Calculated properties

Task: estimate the HISS result for Cl_O in amorphous In-Zn oxide (In:Zn = 1:5) (mean over sites) (remark: a learned potential made the glass; not checked against measurements; the sites that gave a value needn't be typical).
Answer: ΔE_rxn of O vacancy filling (½Cl₂ reference, charge 0 → +1, E_F = E_C, negative when favored) -2.36 eV and ΔE_rxn of O vacancy filling (½Cl₂ reference, charge +2 → +1, E_F = E_C, negative when favored) -2.71 eV

Task: estimate the r²SCAN result for chlorine substituting for oxygen in amorphous indium gallium zinc oxide (In:Ga:Zn = 2:1:1) (at an O site originally bonded to Ga at 1.83 Å, Ga at 1.84 Å, Zn at 2.03 Å) (remark: a learned potential made the glass; not checked against measurements; one site in one model).
Answer: ΔE_rxn of O vacancy filling (½Cl₂ reference, charge +2 → +1, E_F = E_C, negative when favored) -0.83 eV